DFT results

crystal & symmetry & method & distance to the next valence band [eV] \\
\hline
Na3Ca3IO8 & R-3m & r2SCAN meta-GGA & 0.00 \\
Ba3Bi2Se6 & C2/m & r²SCAN+rVV10 & 0.00 \\
trigonal Zn$_5$SeS$_4$ & #156 & r2SCAN meta-GGA & 0.00 \\
Sr2CaAsN & Imma & r²SCAN+rVV10 & 0.09 \\
triclinic C$_{20}$H$_{30}$Li$_2$N$_2$O$_{12}$ & #2 & r²SCAN+rVV10 & 0.99 \\
tetragonal Ba$_2$CaO$_2$I$_2$ & #139 & r²SCAN+rVV10 & 0.00 \\
monoclinic AlTaO$_4$ & #14 & r2SCAN meta-GGA & 0.36 \\
orthorhombic AlSbO$_4$ & #30 & r2SCAN meta-GGA & 0.10 \\
trigonal Fr$_3$LaNb$_2$O$_8$ & #164 & r2SCAN meta-GGA & 0.00 \\
hexagonal ScNb$_3$Se$_6$ & #193 & r2SCAN meta-GGA & 0.22 \\
Na3Ga(SO4)3 & R-3 & r2SCAN meta-GGA & 0.00 \\
tetragonal KIn$_2$I$_3$ & #139 & r²SCAN+rVV10 & 0.21 \\
monoclinic AgIn$_5$S$_8$ & #5 & r²SCAN+rVV10 & 0.07 \\
LiBaNb2O6F & I-4m2 & r2SCAN meta-GGA & 0.00 \\
monoclinic BaAg$_2$SiTe$_2$Se$_2$ & #5 & r²SCAN+rVV10 & 1.53 \\
tetragonal Zn$_2$SiSe$_4$ & #121 & r2SCAN meta-GGA & 0.58 \\
tetragonal LiTl$_2$AgSe$_4$ & #82 & r²SCAN+rVV10 & 0.00 \\
orthorhombic NaY(BH$_4$)$_4$ & #63 & r2SCAN meta-GGA & 0.00 \\
cubic Sr$_3$In$_2$Ge$_3$O$_{12}$ & #230 & r2SCAN meta-GGA & 0.00 \\
monoclinic Cs$_3$KBi$_2$O$_5$ & #8 & r²SCAN+rVV10 & 0.10 \\
orthorhombic K$_2$CdSiO$_4$ & #29 & r2SCAN meta-GGA & 0.00 \\
RbK2LaF6 & R3 & r2SCAN meta-GGA & 0.00 \\
triclinic RuAs$_4$ & #2 & r2SCAN meta-GGA & 0.18 \\
orthorhombic SrYAuTeSe$_2$ & #63 & r²SCAN+rVV10 & 0.10 \\